Simulation summary

(101)-oriented α-cristobalite SiO2 with a single-silanol surface concentration of 4.9 × 10¹⁴ cm⁻², adsorbed product of the step O-H* + Cu(dmap)2 → O-Cu(dmap)* + Hdmap (dmap = 1-dimethylamino-2-propoxo), 0.61 nm⁻² coverage
functional: r²SCAN on r²SCAN+rVV10 geometries
remark: the product may have lower forms
change in vacuum level on adsorption (after minus before): -1.02 eV

reaction Ru(acac)2(CO)2(g) + 25/3 O3(g) → Ru(s) + 12 CO2(g) + 7 H2O(g), acac: acetylacetonate
functional: r²SCAN+rVV10//rev-vdW-DF2
remark: this method missed its lab check, putting depositions too far uphill
ZPE-uncorrected reaction energy (electronic energies only): -65.45 eV
reaction free energy ΔG(T = 200 °C, pi = 1 bar for each gas): -71.54 eV
reaction free energy ΔG(T = 300 °C, pi = 1 bar for each gas): -72.86 eV
reaction free energy ΔG(T = 400 °C, pi = 1 bar for each gas): -74.15 eV

c-BN, Be_{B}-H_{i} associate, q = -1, S = 1/2, approximately C_3v symmetry
functional: DD-PBE0 on HSE06 geometries
remark: this charge is never the stable one
spin population summed over all B atoms: 0.14 electrons
spin population summed over all Be atoms: 0.01 electrons
spin population summed over all H atoms: 0.47 electrons
spin population summed over all N atoms: 0.38 electrons

lone Sn adatom at a square-microfaceted A step on Hf(0001)
functional: transition-state theory on PBEsol
remark: the same calculation in r2SCAN+rVV10 missed its lab check on barriers
intralayer hop rate per path on the terrace, 25 °C: 4.6e+09 s⁻¹
intralayer hop rate per path on the terrace, 100 °C: 1.5e+10 s⁻¹
intralayer hop rate per path on the terrace, 250 °C: 5.9e+10 s⁻¹

Si (Fd-3m, #227), V interstitial at the perfect screw (0°) dislocation, Burgers vector 1/2⟨110⟩, line along ⟨110⟩, core structure: glide set, reconstructed with a double period, one defect per 15.4 Å of line
functional: r2SCAN
V nearest-neighbour distance at the dislocation core (q = +1): 2.60 Å
Löwdin charge on V at the dislocation core in charge state +1: 0.70 e
local magnetic moment of V at the dislocation core, charge state +1 (Hirshfeld partitioning): 2.76 μ_B
distance from the dislocation core center to the most stable site, q = +1: 1.4 Å
excess Voronoi volume of its most stable site in the clean dislocation core, for charge state +1: 4.1 %

Nb (Im-3m), free-standing 1.17 nm thick (110) film, 5 atomic layers, with 6.4 F atoms/nm² adsorbed in an ordered layer on the top face
functional: RPBE on rescaled r²SCAN geometries
remark: not checked against measurements
adsorption energy per F atom relative to ½ F2 (negative = bound, no ZPE): -4.32 eV

the aqueous cleavage of the Si-N bond of Si(OH)3-N(CH3)2 (a cluster model of SiCN) by water (helped by H3PO4), 3 further explicit waters, etchant at 1 mol/L, associative path
functional: B3LYP-D4/C-PCM
remark: this method missed its lab check; ωB97M-V's Si-N barriers are far below those from measured etch rates
rise in G at 25 °C evaluated between the same two points as the ωB97M-V barrier: 32.3 kJ/mol

gaseous SnF(NH2)3, name: triamidofluorotin
functional: binary-encounter-Bethe (BEB) theory on G0W0 levels//ωB97X-D3(BJ)
remark: not checked against measurements
σ_ion (total, electron impact, 100 eV): 12.6 Å²
σ_ion (total, electron impact, 200 eV): 10.3 Å²
σ_ion (total, electron impact, 500 eV): 6.23 Å²
σ_ion (total, electron impact, 1000 eV): 3.81 Å²

uncoated hexagonal La2O3 (0001), ordered monolayer of the carboxylic acid C5H10O2 (R-COOH → RCOO* + H*, R = butyl, H* on a surface anion), 3.74 × 10¹⁴ molecules/cm², 2 per cell
functional: rev-vdW-DF2
remark: this kind of calculation missed its lab check; includes a rearrangement of the surface
film thickness from the topmost atom of the uncoated substrate to the topmost atom of the monolayer, ignoring hydrogen: 4.8 Å

periclase (MgO), Zr_{Mg}, charge +1, spin 1/2, about D4h symmetry, nucleus: Zr with 6 O at 2.10 to 2.18 Å, part of the defect and with the most spin
functional: r²SCAN on HSE06 geometries
integrated spin magnetization in the atom's Voronoi volume: 0.683 electrons

monoclinic HfO2 (P21/c), C on O's site next to Sn on Hf's site, on the O site with 3 Hf neighbours at a mean 2.08 Å, net spin 0 μB at charge +2 and 1 μB at charge +1, in a metastable form at charge +2
functional: HISS
remark: a lower electronic state was found; one charge is never the lowest (negative U); such barriers missed their lab check, and real ones can be far lower
ΔEb for electron capture, q = +2 (classical, from potential energy curves along the configuration coordinate): 1.15 eV
Marcus barrier for electron capture in charge state +2: 1.01 eV

wurtzite AlN, C_{Al}, total magnetization (μB): 1 for q = -2, 0 for q = -3, metastable minimum for q = -3
functional: HISS
remark: it has rearranged away from the named sites; one charge is never the lowest (negative U); this method missed its lab check
(2-/3-) thermodynamic transition level above the valence band edge: 5.62 eV
(2-/3-) thermodynamic transition level below the conduction band edge: 0.99 eV

HfN (Fm-3m, #225), I_{i} migration, ground state I on a N site with the N atom pushed out, 1 bar each of HI and H2, dilute limit, no compound formation
functional: RPBE + harmonic transition-state theory on rescaled r²SCAN geometries and vibrations
remark: not checked against measurements; the lowest interstitial has a host atom off its site, which may take a high barrier to reach; the small cell strains the interstitial, raising its energy; the small cell strains the saddle, raising its energy; a lower path may have been missed; reaching this path from the most stable site may cost more
base-10 logarithm of the permeability in atoms per meter per second at 100 °C: -211.8
base-10 logarithm of the permeability in atoms per meter per second at 400 °C: -109.7
base-10 logarithm of the permeability in atoms per meter per second at 800 °C: -62.3

HfZrO4 (Pc, #7), La_{Hf}-H_{i} associate, polar orthorhombic phase, Hf and Zr in alternate (001) planes, charge +1, spin 1/2, about C1 symmetry, nucleus: La with 8 O at 2.30 to 2.94 Å and 1 H at 2.92 Å, part of the defect, 2.31 Å from the atom with the most spin
functional: HSE06
remark: a lower, rearranged state exists; the isotropic part lacks core polarization
¹³⁹La A-tensor principal component (smallest in magnitude): 78.3 MHz
intermediate-magnitude principal value of the HFC tensor A(¹³⁹La): 79.0 MHz
largest-magnitude principal value of the ¹³⁹La hyperfine tensor: 224 MHz

SiHCl3* → SiCl3* + H* on Ru/Si-terminated CsCl-type RuSi(110) with 14.4 Si/nm² preadsorbed, slab area 0.97 × 10⁻¹⁴ cm² per cell
functional: optB88-vdW//rev-vdW-DF2
remark: the same calculation in rev-vdW-DF2 missed its lab check on clean surfaces' barriers; the surface itself rearranges
Ea of the reverse step, with the products adsorbed apart as the reference: 1.46 eV

net reaction Rh(CH2CHCH2)3 (gas) + 3/2 CH3OH (gas) ⟶ Rh (solid) + 3 CH3CHCH2 (gas) + 3/2 HCHO (gas)
functional: ωB97M(2) with measured sublimation enthalpies
remark: the same calculation in ωB97M-V missed its lab check
reaction enthalpy at 298 K: -0.28 eV

gallium zinc oxide (amorphous, 1 Ga per 1 Zn), Zn atom (bonded to 5 O; to 4 O without the defect; 3.85 Å from the defect) at interstitial H (charge -1; as H on metal; nearest metals Zn at 1.6 Å, Zn at 1.6 Å, Ga at 2.7 Å, Ga at 3.0 Å and Ga at 3.4 Å)
functional: LAK on r²SCAN geometries
remark: such values missed their lab check; a learned potential made the glass; usually not the lowest form at this charge; includes a lasting rearrangement of the glass
⁶⁷Zn NQCC (C_Q): 21.6 MHz

SnS-type PbSnSSe monolayer with an upper Sn–Se sublayer and a lower Pb–S sublayer, after relaxation of an initially polar structure
functional: r²SCAN+rVV10
remark: not checked against measurements
effective charge from the dipole moment per metal atom divided by its polar displacement: 4.8 e

corundum (Al2O3), Be_{Al}, N↑ − N↓ equivalent to 2 μB at q = +1 and 1 μB at q = 0
functional: r2SCAN
mass-weighted atomic displacement between the relaxed +1 and 0 charge states: 1.23 amu^½ Å
largest single-atom relaxation between charge states +1 and 0: 0.11 Å

In-Ga-Zn oxide (amorphous, 1:2:1 metal atomic ratio), Zn atom (bonded to 4 O at 1.87 to 2.06 Å), no defects, quench #7
functional: HSE06 on r²SCAN geometries
remark: such values missed their lab check; a learned potential made the glass
⁶⁷Zn NQCC (C_Q): -21.0 MHz

EtOH/InAs(110), clean, molecular adsorbate, areal density 0.64 nm⁻²
functional: RPBE-D3//r²SCAN+rVV10
remark: the same calculation in r2SCAN+rVV10 missed its lab check
binding energy to the surface (negative if bound): -0.74 eV

HfSiO4 (I41/amd), Y on Hf's site, charge 0, spin 1/2, about C1 symmetry, nucleus: Si with 4 O at 1.60 to 1.66 Å, 1.66 Å from the atom with the most spin
functional: PBEsol on HSE06 geometries
remark: the defect's images may have set the spin's place
integrated spin magnetization in the atom's Voronoi volume: -0.005 electrons

the reactant complex of the gas-phase ligand exchange Pt(CH3)2F4 + Al(CH3)3 → Pt(CH3)3F3 + Al(CH3)2F, singlet
functional: r²SCAN-D4//ωB97X-D3(BJ)
remark: not checked against measurements
enthalpy at 298 K with respect to the infinitely separated reactants: -80.4 kJ/mol

gaseous PCl2(OSiMe3), name: dichloro(trimethylsiloxy)phosphine
functional: G0W0@ωB97X-D3(BJ)//ωB97X-D3(BJ)
remark: not checked against measurements
negative of the energy of occupied level 14 relative to vacuum, counted from the highest, degenerate levels grouped: 20.2 eV
negative of the energy of occupied level 15 relative to vacuum, counted from the highest, degenerate levels grouped: 22.4 eV
negative of the energy of occupied level 16 relative to vacuum, counted from the highest, degenerate levels grouped: 23.4 eV
negative of the energy of occupied level 17 relative to vacuum, counted from the highest, degenerate levels grouped: 24.8 eV
negative of the energy of occupied level 18 relative to vacuum, counted from the highest, degenerate levels grouped: 26.0 eV
negative of the energy of occupied level 19 relative to vacuum, counted from the highest, degenerate levels grouped: 32.0 eV

unsupported (001) nanosheet comprising 6 cationic layers of orthorhombic Pca21-ZrO2, polar axis ∥ c, 1×2 cell (53 Å²), per cell: 2 OH⁻ added on the (+) face, as many H⁺ on the (−) face, 2 mid-film Zr replaced by Gd, 1 O vacancy
functional: r²SCAN on r²SCAN+rVV10 geometries
remark: not checked against measurements; the doped film is only metastable; includes a rearrangement of a face
dopant formation energy with bixbyite Gd2O3 as source and monoclinic ZrO2 as sink: -0.098 eV per Gd

vapor-phase ligand metathesis of SiCl3CH3 with Al(CH3)3 giving SiCl2(CH3)2 and Al(CH3)2Cl
functional: PBE0-D3(BJ)//ωB97X-D3(BJ)
remark: not checked against measurements
enthalpy of activation at 298 K (singlet pathway, from separated reactants): 67.6 kJ/mol

hydroxylated bixbyite In2O3(111) substrate with 3.4 × 10¹⁴ bridging OH groups/cm², C atom (in C2H6GaO; bonded to 2 H, C and Ga) of the adsorbed product of the step O-GaEt2* + H2O → O-GaEt(OH)* + C2H6 (earlier: GaEt3 binds at O-H and loses Et as C2H6), 0.56 nm⁻² coverage
functional: r²SCAN ΔSCF on r²SCAN+rVV10 geometries
remark: its lab check passed, but had no case like this; the product may have lower forms
binding energy Eb of the carbon 1s level with respect to the vacuum level of the surface without adsorbates (calibrated to one measured line): 288.42 eV

gaseous BMe2(NHtBu), name: (tert-butylamino)dimethylborane
functional: G0W0@ωB97X-D3(BJ)//ωB97X-D3(BJ)
negative of the energy of occupied level 1 relative to vacuum, counted from the highest, degenerate levels grouped: 9.6 eV
negative of the energy of occupied level 2 relative to vacuum, counted from the highest, degenerate levels grouped: 10.8 eV
negative of the energy of occupied level 3 relative to vacuum, counted from the highest, degenerate levels grouped: 11.5 eV
negative of the energy of occupied level 4 relative to vacuum, counted from the highest, degenerate levels grouped: 12.3 eV
negative of the energy of occupied level 5 relative to vacuum, counted from the highest, degenerate levels grouped: 13.2 eV
negative of the energy of occupied level 6 relative to vacuum, counted from the highest, degenerate levels grouped: 13.5 eV

InAlP2 (P-4m2, #115), B_{P}, optimal growth conditions for doping, B at -0.25 eV and P at -0.76 eV on a chemical-potential scale where the pure elements are 0
functional: r²SCAN with HSE06 band edges
remark: not checked against measurements
energy of defect formation with the Fermi level at the gap centre: 2.77 eV

V2N (P-31m, #162), vacancy-assisted Hf migration, at a V lattice site with a paired V vacancy, rich limits bounded by the pure elements or by spontaneously forming vacancies, no competing compounds included
functional: PBEsol on r²SCAN geometries
remark: the same calculation in r2SCAN missed its lab check; diffusion in real samples may be far faster
activation energy for diffusion including vacancy formation in the vanadium-rich limit: 5.45 eV
activation energy for diffusion including vacancy formation in the nitrogen-rich limit: 3.77 eV

indium zinc oxide (amorphous, 1 In per 1 Zn), In atom (with a share of the trapped electrons; neighbours O at 2.12, 2.19 and 2.29 Å; nearest metal Zn at 2.90 Å; 3.8 Å from the defect) at interstitial H (charge -1; as a hydroxyl; nearest metals Zn at 2.3 Å, Zn at 2.5 Å, In at 2.8 Å, Zn at 3.3 Å and In at 3.3 Å)
functional: LAK ΔSCF on r²SCAN geometries
remark: not checked against measurements; a learned potential made the glass; it may ionize in a larger cell; metals trap two of the electrons, and in HSE06 such forms are almost never as stable as charge +1; without the cell's charged background, about 0.2 eV higher per unit of positive charge
ΔBE(In 3d) relative to the In mean in the defect-free film: -1.03 eV

hydroxyl-terminated wurtzite ZnO(0001) with bridging OH at a surface density of 5.6 nm⁻², C atom (in C7H19N2Sn; bonded to 3 H and C; one of 2 alike) of the adsorbed product of the step O-H* + Sn(iPr)(NMe2)3 → O-Sn(iPr)(NMe2)2* + HNMe2, 0.92 nm⁻² coverage
functional: r²SCAN on r²SCAN+rVV10 geometries
remark: the slab has an unscreened polarization field; the product may have lower forms
ground-state Bader charge of C: 0.01 e
Bader charge of C with the core hole (hole charge included): -1.11 e
change in adsorbate Bader electron population from the ground state to the core-hole state (overestimates electron transfer): 0.18